Relaxed structures from a DFT study of Ir on Si's site at the 30° Shockley partial in Si (Fd-3m)

They can include metastable forms and reference structures, such as a clean host or a free molecule. Learned potentials proposed many of the starting structures, and made any amorphous part.

The defect in the dipole's cell (IrSi575, charge +1), relaxed in r2SCAN:
576
Lattice="20.5541 -18.8822 0.9265 19.5229 18.8822 -0.7957 0 0 15.3992" pbc="T T T"
Si 11.992 9.032 -0.318
Si 27.57 9.813 -0.259
Si 25.38 6.675 -0.179
Si 25.362 9.022 -0.183
Si 14.231 9.814 -0.201
Si 14.257 12.183 -0.18
Si 16.551 3.535 -0.083
Si 23.239 3.533 -0.067
Si 16.499 5.891 -0.15
Si 23.172 5.884 -0.123
Si 18.725 6.67 -0.122
Si 18.706 9.026 -0.137
Si 20.93 9.808 -0.133
Si 20.939 12.165 -0.104
Si 23.158 12.95 -0.13
Si 16.5 12.955 -0.115
Si 23.194 15.306 -0.064
Si 21.027 2.741 -0.04
Si 16.559 15.314 -0.042
Si 18.801 16.107 -0.016
Si 12.379 -0.41 0.142
Si 18.914 -0.395 0.083
Si 14.551 0.391 0.069
Si 21.12 0.388 0.063
Si 12.422 -2.778 0.267
Si 25.758 -2.745 0.253
Si 28.087 -6.658 0.403
Si 10.289 -6.035 0.437
Si 10.284 -3.726 0.438
Si 30.326 -3.441 0.443
Si 30.322 -5.834 0.504
Si 8.052 -6.733 0.562
Si 5.877 -2.773 0.673
Si 32.592 -2.707 0.827
Si 5.951 -0.392 0.85
Si 3.787 0.41 0.942
Si 39.551 -0.407 1.068
Si 37.36 0.398 1.12
Si 4.063 2.765 1.163
Si 6.332 3.531 1.244
Si 32.815 -0.358 1.281
Si 6.376 5.896 1.32
Si 33.133 3.619 1.434
Si 33.14 5.955 1.473
Si 8.626 6.65 1.519
Si 30.911 2.894 1.645
Si 28.701 6.694 1.608
Si 28.696 9.046 1.645
Si 10.875 9.843 1.579
Si 9.185 -0.623 1.719
Si 10.949 2.696 1.681
Si 13.135 5.882 1.681
Si 26.498 5.904 1.738
Si 15.356 9.034 1.737
Si 13.173 3.519 1.763
Si 26.575 3.559 1.777
Si 19.841 5.883 1.812
Si 15.366 6.671 1.759
Si 22.058 6.666 1.801
Si 22.037 9.019 1.789
Si 17.589 9.812 1.784
Si 24.252 9.801 1.751
Si 24.254 12.149 1.777
Si 17.606 12.171 1.813
Si 19.836 12.955 1.83
Si 28.821 -0.377 1.943
Si 24.48 0.39 1.939
Si 17.68 2.745 1.864
Si 24.364 2.742 1.864
Si 19.899 3.528 1.87
Si 19.887 15.312 1.902
Si 22.112 16.108 1.884
Si 15.595 -0.398 2.043
Si 22.272 -0.399 1.979
Si 11.245 0.37 2.038
Si 17.801 0.393 2.005
Si 17.967 -16.115 2.093
Si 20.192 -15.317 2.078
Si 20.177 -3.533 2.113
Si 15.725 -2.753 2.129
Si 22.396 -2.752 2.118
Si 20.24 -12.96 2.15
Si 15.83 -12.152 2.202
Si 22.47 -12.177 2.168
Si 15.823 -9.804 2.229
Si 22.486 -9.817 2.197
Si 18.04 -9.023 2.193
Si 24.719 -9.038 2.245
Si 18.015 -6.67 2.18
Si 24.708 -6.676 2.223
Si 13.571 -5.906 2.244
Si 20.233 -5.888 2.17
Si 13.527 -3.551 2.194
Si 26.903 -3.524 2.219
Si 11.389 -9.066 2.347
Si 26.94 -5.888 2.301
Si 9.17 -2.884 2.329
Si 29.128 -2.703 2.303
Si 30.867 0.634 2.273
Si 29.2 -9.849 2.403
Si 11.375 -6.726 2.373
Si 31.449 -6.655 2.463
Si 6.942 -5.957 2.501
Si 6.961 -3.618 2.548
Si 33.696 -5.897 2.661
Si 33.741 -3.529 2.736
Si 7.256 0.366 2.699
Si 36.012 -2.773 2.817
Si 2.716 -0.405 2.861
Si 0.525 0.4 2.913
Si 36.288 -0.419 3.038
Si 34.124 0.386 3.131
Si 7.477 2.707 3.152
Si 34.21 2.763 3.303
Si 32.033 6.691 3.422
Si 9.747 3.435 3.538
Ir 29.795 3.655 3.549
Si 9.752 5.827 3.478
Si 29.787 5.949 3.547
Si 11.992 9.033 3.533
Si 11.987 6.652 3.579
Si 14.229 9.819 3.65
Si 27.58 9.81 3.585
Si 14.317 2.738 3.729
Si 27.658 2.757 3.72
Si 16.493 5.887 3.701
Si 23.179 5.884 3.724
Si 18.719 6.668 3.728
Si 25.388 6.676 3.673
Si 18.705 9.025 3.712
Si 25.366 9.026 3.666
Si 20.929 9.809 3.716
Si 14.251 12.189 3.673
Si 20.944 12.167 3.744
Si 16.494 12.957 3.741
Si 23.167 12.952 3.717
Si 27.692 0.384 3.845
Si 21.028 2.741 3.802
Si 16.544 3.529 3.768
Si 23.238 3.531 3.777
Si 16.547 15.316 3.818
Si 23.215 15.31 3.781
Si 18.787 16.108 3.84
Si 18.953 -0.396 3.921
Si 25.509 -0.402 3.917
Si 21.159 0.389 3.9
Si 21.274 -16.115 3.997
Si 16.891 -15.309 4.042
Si 23.517 -15.32 4.022
Si 19.055 -2.75 4.028
Si 12.225 -0.427 4.048
Si 14.438 0.388 3.95
Si 16.919 -12.954 4.11
Si 23.575 -12.961 4.096
Si 19.14 -12.168 4.085
Si 19.146 -9.812 4.114
Si 21.371 -9.031 4.119
Si 21.35 -6.673 4.104
Si 16.9 -5.895 4.106
Si 23.577 -5.896 4.132
Si 16.845 -3.541 4.053
Si 23.523 -3.539 4.066
Si 12.415 -2.773 4.124
Si 25.747 -2.749 4.108
Si 25.818 -12.186 4.162
Si 12.496 -9.844 4.245
Si 25.843 -9.819 4.183
Si 14.709 -9.039 4.165
Si 14.687 -6.685 4.157
Si 28.083 -9.039 4.3
Si 28.091 -6.658 4.252
Si 10.245 -5.915 4.293
Si 10.225 -3.553 4.301
Si 30.343 -3.451 4.288
Si 8.046 -6.724 4.408
Si 30.329 -5.84 4.35
Si 5.918 -2.792 4.514
Si 6.132 -0.429 4.637
Si 32.621 -2.724 4.656
Si 3.924 0.392 4.746
Si 30.914 0.624 4.735
Si 32.98 -0.386 5.031
Si 39.491 -0.406 4.957
Si 37.297 0.398 5.022
Si 4.082 2.756 5.003
Si 6.346 3.521 5.078
Si 33.146 3.629 5.233
Si 6.385 5.889 5.161
Si 33.143 5.962 5.332
Si 30.934 2.881 5.387
Si 8.631 6.648 5.364
Si 10.874 9.844 5.43
Si 10.922 2.682 5.546
Si 13.126 5.872 5.534
Si 28.692 6.699 5.514
Si 28.693 9.048 5.494
Si 13.158 3.504 5.617
Si 26.491 5.901 5.597
Si 15.36 6.664 5.609
Si 22.059 6.666 5.648
Si 15.354 9.028 5.585
Si 22.036 9.018 5.637
Si 17.588 9.807 5.633
Si 24.251 9.799 5.601
Si 24.249 12.147 5.63
Si 28.973 -0.361 5.703
Si 17.685 2.747 5.71
Si 24.342 2.741 5.71
Si 19.901 3.529 5.715
Si 26.547 3.553 5.652
Si 19.843 5.884 5.659
Si 17.61 12.166 5.66
Si 19.84 12.953 5.676
Si 19.894 15.311 5.744
Si 22.122 16.108 5.725
Si 15.631 -0.399 5.847
Si 17.827 0.394 5.826
Si 24.441 0.39 5.84
Si 20.182 -15.316 5.936
Si 22.243 -0.402 5.858
Si 17.953 -16.116 5.955
Si 20.236 -12.959 6.004
Si 22.466 -12.172 6.021
Si 22.486 -9.812 6.048
Si 18.04 -9.022 6.044
Si 18.013 -6.67 6.034
Si 20.23 -5.889 6.023
Si 13.533 -3.555 6.041
Si 20.173 -3.535 5.966
Si 15.73 -2.753 5.971
Si 22.39 -2.754 5.973
Si 11.089 0.35 5.988
Si 15.833 -12.149 6.051
Si 15.823 -9.802 6.081
Si 24.72 -9.033 6.096
Si 24.714 -6.669 6.073
Si 13.575 -5.909 6.086
Si 26.949 -5.879 6.148
Si 26.916 -3.511 6.067
Si 29.154 -2.693 6.137
Si 11.388 -9.07 6.175
Si 11.379 -6.731 6.172
Si 29.201 -9.851 6.252
Si 31.445 -6.654 6.317
Si 9.143 -2.873 6.306
Si 6.936 -5.96 6.355
Si 6.943 -3.622 6.426
Si 33.689 -5.892 6.517
Si 33.729 -3.521 6.601
Si 35.993 -2.763 6.677
Si 2.777 -0.404 6.657
Si 0.584 0.399 6.722
Si 7.09 0.395 6.652
Si 36.152 -0.399 6.933
Si 9.141 -0.62 6.962
Si 33.943 0.421 7.047
Si 7.447 2.725 7.022
Si 34.144 2.781 7.168
Si 9.745 5.832 7.332
Si 32.032 6.724 7.278
Si 9.732 3.444 7.394
Si 29.838 3.573 7.394
Si 29.832 5.924 7.4
Si 11.984 6.652 7.43
Si 11.992 9.032 7.382
Si 27.569 9.814 7.431
Si 16.499 5.892 7.549
Si 25.377 6.674 7.529
Si 25.361 9.021 7.515
Si 14.231 9.814 7.497
Si 14.257 12.183 7.517
Si 27.843 0.418 7.643
Si 14.331 2.739 7.575
Si 27.66 2.763 7.566
Si 16.551 3.535 7.615
Si 23.229 3.533 7.631
Si 23.169 5.884 7.576
Si 18.724 6.67 7.578
Si 18.706 9.026 7.562
Si 20.929 9.808 7.567
Si 20.939 12.165 7.595
Si 16.5 12.955 7.585
Si 23.158 12.95 7.569
Si 23.193 15.306 7.635
Si 25.631 -0.397 7.738
Si 21.019 2.741 7.653
Si 16.559 15.314 7.659
Si 18.801 16.108 7.684
Si 21.288 -16.115 7.839
Si 12.379 -0.41 7.841
Si 18.912 -0.396 7.782
Si 14.551 0.391 7.768
Si 21.117 0.388 7.763
Si 16.852 -15.313 7.892
Si 23.528 -15.323 7.862
Si 23.581 -12.963 7.939
Si 19.132 -12.172 7.937
Si 16.84 -3.535 7.905
Si 23.53 -3.536 7.915
Si 19.048 -2.749 7.88
Si 16.909 -12.957 7.965
Si 25.823 -12.193 8.006
Si 19.144 -9.815 7.965
Si 25.844 -9.823 8.031
Si 14.709 -9.028 8.017
Si 21.369 -9.031 7.969
Si 14.683 -6.679 8.01
Si 21.353 -6.674 7.953
Si 16.894 -5.888 7.958
Si 23.58 -5.893 7.981
Si 12.422 -2.778 7.966
Si 25.756 -2.747 7.955
Si 12.496 -9.813 8.097
Si 28.083 -9.04 8.149
Si 28.087 -6.659 8.104
Si 10.289 -6.036 8.135
Si 10.284 -3.726 8.136
Si 30.329 -3.443 8.146
Si 30.322 -5.835 8.204
Si 8.051 -6.733 8.251
Si 5.877 -2.773 8.371
Si 32.598 -2.716 8.529
Si 5.951 -0.392 8.55
Si 3.786 0.41 8.641
Si 39.55 -0.407 8.767
Si 37.359 0.398 8.819
Si 4.062 2.764 8.863
Si 6.331 3.531 8.944
Si 32.818 -0.376 8.984
Si 6.376 5.895 9.019
Si 33.113 3.615 9.135
Si 33.137 5.953 9.182
Si 8.625 6.649 9.219
Si 28.695 6.728 9.317
Si 28.688 9.063 9.335
Si 10.874 9.842 9.279
Si 9.186 -0.624 9.417
Si 10.95 2.696 9.381
Si 30.911 2.874 9.358
Si 13.136 5.883 9.381
Si 26.503 5.899 9.439
Si 15.356 9.035 9.437
Si 13.175 3.519 9.463
Si 26.544 3.547 9.492
Si 19.841 5.883 9.512
Si 15.366 6.672 9.459
Si 22.058 6.666 9.502
Si 22.037 9.019 9.488
Si 17.589 9.812 9.484
Si 24.253 9.801 9.451
Si 24.254 12.149 9.475
Si 17.606 12.171 9.513
Si 19.836 12.954 9.53
Si 28.828 -0.381 9.648
Si 24.475 0.391 9.643
Si 17.681 2.746 9.563
Si 24.348 2.745 9.555
Si 19.899 3.529 9.569
Si 19.887 15.312 9.602
Si 22.112 16.107 9.584
Si 15.596 -0.397 9.742
Si 22.27 -0.4 9.679
Si 11.246 0.369 9.737
Si 17.802 0.394 9.705
Si 17.955 -16.116 9.791
Si 20.183 -15.318 9.775
Si 20.177 -3.534 9.813
Si 15.725 -2.751 9.829
Si 22.394 -2.753 9.819
Si 20.239 -12.961 9.85
Si 15.824 -12.153 9.905
Si 22.469 -12.178 9.867
Si 15.823 -9.804 9.93
Si 22.485 -9.818 9.897
Si 18.039 -9.023 9.893
Si 24.718 -9.04 9.944
Si 18.015 -6.67 9.88
Si 24.707 -6.678 9.923
Si 13.571 -5.902 9.943
Si 20.233 -5.888 9.87
Si 13.527 -3.549 9.893
Si 26.9 -3.528 9.92
Si 26.938 -5.891 10.001
Si 9.17 -2.884 10.028
Si 29.124 -2.707 10.002
Si 30.888 0.613 9.962
Si 29.2 -9.85 10.103
Si 11.388 -9.06 10.05
Si 11.376 -6.723 10.072
Si 31.449 -6.657 10.163
Si 6.944 -5.96 10.197
Si 6.962 -3.62 10.244
Si 33.698 -5.903 10.361
Si 33.745 -3.539 10.436
Si 7.256 0.365 10.398
Si 36.012 -2.773 10.517
Si 2.716 -0.406 10.56
Si 0.524 0.399 10.612
Si 36.289 -0.418 10.737
Si 34.124 0.382 10.831
Si 7.477 2.706 10.852
Si 34.2 2.762 11.006
Si 32.029 6.722 11.124
Si 9.748 3.434 11.237
Si 29.784 3.722 11.245
Si 9.752 5.826 11.178
Si 29.79 6.029 11.245
Si 11.992 9.033 11.233
Si 11.987 6.652 11.279
Si 27.579 9.817 11.286
Si 14.32 2.739 11.43
Si 27.652 2.768 11.414
Si 16.494 5.887 11.401
Si 23.181 5.884 11.424
Si 18.72 6.668 11.429
Si 25.391 6.677 11.372
Si 18.706 9.025 11.411
Si 25.368 9.026 11.365
Si 14.23 9.817 11.351
Si 20.931 9.809 11.416
Si 14.251 12.187 11.375
Si 20.945 12.166 11.443
Si 16.494 12.956 11.441
Si 23.168 12.952 11.417
Si 27.693 0.401 11.541
Si 21.026 2.743 11.503
Si 16.547 3.53 11.469
Si 23.233 3.531 11.478
Si 16.547 15.316 11.518
Si 23.216 15.309 11.48
Si 18.787 16.107 11.541
Si 18.955 -0.394 11.621
Si 25.522 -0.4 11.615
Si 14.439 0.389 11.65
Si 21.16 0.39 11.601
Si 21.269 -16.115 11.694
Si 16.882 -15.311 11.743
Si 23.514 -15.321 11.721
Si 19.056 -2.747 11.728
Si 12.226 -0.426 11.748
Si 16.919 -12.955 11.81
Si 23.575 -12.962 11.795
Si 19.138 -12.17 11.784
Si 19.145 -9.813 11.814
Si 21.369 -9.032 11.818
Si 21.349 -6.675 11.804
Si 16.904 -5.888 11.806
Si 23.575 -5.898 11.832
Si 16.848 -3.536 11.753
Si 23.523 -3.541 11.766
Si 12.416 -2.771 11.824
Si 25.743 -2.747 11.807
Si 25.817 -12.187 11.861
Si 12.51 -9.829 11.945
Si 25.842 -9.82 11.883
Si 14.715 -9.024 11.864
Si 14.694 -6.676 11.856
Si 28.082 -9.04 12
Si 28.091 -6.66 11.952
Si 10.245 -5.912 11.993
Si 30.329 -5.841 12.049
Si 10.225 -3.551 12.001
Si 30.343 -3.453 11.988
Si 8.046 -6.721 12.108
Si 5.92 -2.797 12.214
Si 6.132 -0.433 12.337
Si 32.626 -2.734 12.356
Si 3.924 0.39 12.445
Si 30.934 0.611 12.419
Si 32.984 -0.405 12.727
Si 39.492 -0.407 12.657
Si 37.298 0.397 12.721
Si 4.082 2.755 12.701
Si 6.345 3.52 12.777
Si 6.384 5.889 12.86
Si 33.136 3.621 12.951
Si 33.144 5.956 13.022
Si 30.941 2.865 13.067
Si 8.63 6.647 13.064
Si 10.873 9.844 13.13
Si 10.922 2.682 13.246
Si 13.126 5.872 13.234
Si 28.693 6.73 13.201
Si 28.689 9.064 13.204
Si 13.159 3.504 13.317
Si 26.54 3.55 13.335
Si 26.5 5.901 13.294
Si 15.36 6.664 13.31
Si 22.061 6.665 13.347
Si 15.355 9.028 13.285
Si 22.037 9.018 13.337
Si 17.589 9.807 13.333
Si 24.252 9.799 13.3
Si 24.25 12.147 13.33
Si 28.986 -0.359 13.392
Si 17.688 2.748 13.412
Si 24.345 2.746 13.411
Si 19.906 3.53 13.419
Si 19.845 5.884 13.359
Si 17.611 12.166 13.36
Si 19.841 12.953 13.376
Si 19.895 15.31 13.444
Si 22.123 16.108 13.424
Si 15.632 -0.397 13.547
Si 17.828 0.395 13.526
Si 24.442 0.392 13.535
Si 20.181 -15.317 13.636
Si 22.246 -0.401 13.557
Si 17.952 -16.117 13.652
Si 20.236 -12.959 13.703
Si 22.466 -12.172 13.72
Si 15.83 -12.149 13.748
Si 22.486 -9.813 13.747
Si 18.04 -9.022 13.743
Si 18.014 -6.669 13.734
Si 20.231 -5.889 13.722
Si 13.534 -3.552 13.741
Si 20.174 -3.535 13.666
Si 15.731 -2.751 13.67
Si 22.39 -2.753 13.672
Si 11.089 0.35 13.688
Si 15.825 -9.801 13.779
Si 24.72 -9.033 13.796
Si 24.714 -6.67 13.771
Si 13.577 -5.904 13.785
Si 26.948 -5.879 13.847
Si 26.916 -3.511 13.764
Si 29.152 -2.691 13.834
Si 11.389 -9.063 13.873
Si 11.38 -6.727 13.872
Si 29.2 -9.851 13.951
Si 31.444 -6.654 14.017
Si 9.144 -2.873 14.007
Si 6.938 -5.963 14.059
Si 6.945 -3.625 14.129
Si 33.689 -5.894 14.221
Si 33.728 -3.524 14.302
Si 35.992 -2.764 14.377
Si 2.778 -0.405 14.357
Si 0.584 0.399 14.422
Si 7.09 0.394 14.352
Si 36.154 -0.4 14.634
Si 9.141 -0.621 14.662
Si 33.945 0.42 14.74
Si 7.447 2.725 14.721
Si 34.161 2.781 14.856
Si 9.745 5.832 15.032
Si 32.034 6.723 14.967
Si 9.732 3.444 15.093
Si 29.845 3.568 15.069
Si 29.834 5.92 15.077
Si 11.983 6.652 15.129
Si 27.664 2.766 15.247
Si 27.849 0.421 15.33
Si 14.331 2.739 15.275
Si 25.636 -0.395 15.431
Si 21.289 -16.115 15.538
Si 16.865 -15.313 15.599
Si 23.53 -15.323 15.561
Si 23.581 -12.963 15.639
Si 19.135 -12.171 15.636
Si 16.84 -3.534 15.605
Si 23.531 -3.534 15.613
Si 19.049 -2.748 15.579
Si 16.912 -12.956 15.66
Si 25.823 -12.192 15.706
Si 19.146 -9.814 15.664
Si 25.844 -9.823 15.73
Si 14.71 -9.028 15.714
Si 21.37 -9.03 15.669
Si 14.683 -6.679 15.708
Si 21.354 -6.673 15.653
Si 16.894 -5.888 15.657
Si 23.581 -5.892 15.68
Si 12.497 -9.814 15.793
Si 28.083 -9.039 15.848
